Simulation summary

At the DFT-PBEsol level, the (100) surface of cubic YPt4Zn in #216 shows an E_vac − E_F of 5.0 eV.

According to r2SCAN+U+rVV10, the (102) surface of triclinic Ni(NO3)2 in #2 has a γ_surf of 0.3 J m-2.

At the r2SCAN+rVV10 level, HgCd3Te8 in R-3 shows a net spin moment of 0.0 μ_B/atom.

At the DFT-r2SCAN level, the (041) surface of orthorhombic LaMn2Ni3 in #65 shows an E_vac − E_F of 3.5 eV.

At the DD-r2SCANH with spin-orbit coupling level, rhombohedral Y3SbS6 in #148 shows a DD-r²SCANH E_g(min. direct) − E_g(fundamental) of 0.22 eV.

At the DFT-r2SCAN level, trigonal BaZr6Ta2Sb4S24 in #162 shows a heat of formation of -1.3 eV atom⁻¹.

According to r2SCAN+rVV10, rhombohedral CsC7Te in #148 has an average volume per atom of 19 Å^3/atom.

According to derived from HSE06, and from the study of doping limits (r2SCAN, against HSE06's band edges), monoclinic NaAgMgZnGa2S6 in #5 has a Fermi energy range ΔE_F between the two doping limits of 0.63 eV.

According to DFT-HSE06, K15In7Ir8O30 in C2/m has a computed bandgap energy of 2.7 eV.

At the DFT-PBEsol level, the (10-13) surface of hexagonal Mo2Tc2C3 in #194 shows a γ_surf of 3.5 J m-2.

At the DFT-r2SCAN level, the (001) surface of Ni2Cu4Ag4Al5 in I4/mmm (no spin) shows an E_vac − E_F of 4.1 eV.

At the DFT-r2SCAN level, the (111) surface of PtAlSi in F-43m shows a γ_surf of 1.3 J m-2.

According to DFT-r2SCAN, rhombohedral Hf2C in #166 has a ρ_calc of 12.50 g cm⁻³, a cohesive energy of 7.52 eV atom⁻¹ and a D(E_F) of 0.651 per eV per atom.

At the DFT-r2SCAN level, orthorhombic CsSn2Nb3O10 in #26 shows a heat of formation of -2.4 eV atom⁻¹.

According to DFT (LDA), monoclinic ThSb3N in #11 has an elastic shear modulus of 31 GPa and a Young's modulus (Y) of 81 GPa.

According to GW (G0W0@r2SCAN), gamma-Ge3N4 in #227 (start: r²SCAN) has a computed bandgap energy of 3.6 eV.

According to r2SCAN+U, the (120) surface of orthorhombic LaFeO3 has a γ_surf of 1.3 J m-2.

According to DD-RSH-CAM, rhombohedral Sc3AlO6 in #148 has a computed DD-RSH-CAM minimum direct gap minus fundamental gap of 0.04 eV.

At the DFT-r2SCAN level, BaAgCuSe2 in Pnma shows a computed bandgap energy of 0.5 eV.

At the DFT-r2SCAN level, monoclinic BeAl2SiAs4 in #7 shows an electronic dielectric permittivity ε_el (r2SCAN meta-GGA) of 8.92.

According to DFT-r2SCAN, tetragonal Ba6Mg21Al2 in #139 has a ρ_calc of 2.71 g cm⁻³, a signed distance to the hull of all other phases (positive above) of 8 meV atom⁻¹, a cohesive energy of 2.01 eV atom⁻¹ and a D(E_F) of 0.52 per eV per atom.

According to DFT-r2SCAN, Ag3CdO4 in P-43n has a bulk elastic modulus of 138 GPa.

According to DFT-r2SCAN, the (10-14) surface of MgZrAs2 in R-3m has a γ_surf of 0.6 J m-2.

At the DFT-r2SCAN level, triclinic Si2As2H7 in #2 shows an average volume per atom of 16 Å^3/atom.